Formula	Space group	System	Method	Remark	Result
AgCu₂Hf₃	P4/nmm	-	DFT (r2SCAN)	the magnetic order is undecided	site magnetic moment (max.) 0.27 Bohr magnetons; spontaneous magnetization 0.12 T; magnitude of the spin polarization at the Fermi level 6 %; energy of the lowest non-ferromagnetic order relative to the ferromagnetic state 1.6 meV per magnetic atom
VP₂O₇	Fdd2	-	DFT (r2SCAN)	-	density ρ 2.91 g/cm^3; energy relative to competing phases 25 meV atom⁻¹; cohesive energy 5.54 eV per atom
Ti₉O₄N₇	P3̄m1	-	DFT (r2SCAN)	-	net magnetic moment μ 0.00 μB/atom
CdZnSeS	R3m	-	DFT (r2SCAN)	-	density ρ 5.00 g/cm^3; energy relative to competing phases 86 meV atom⁻¹; cohesive energy 2.79 eV per atom
Co₂HfSi₂	I4/mmm	neutral missing cobalt atom	DFT (r2SCAN)	-	vacancy-induced Δμ_tot 0.00 Bohr magnetons
BiW₅Ti₂K	P4/nmm	-	r2SCAN+rVV10	-	compression modulus 63 GPa
ordered In₀.₂₅Al₀.₇₅Sb	Pmn2₁	-	DD-r2SCANH with spin-orbit coupling	-	smallest vertical gap relative to the band gap Eg, both from DD-r2SCANH 0.05 eV
D019 Fe₃Ge	P6₃/mmc	(112̄0) slab	DFT (r2SCAN)	-	work function φ 4.19 eV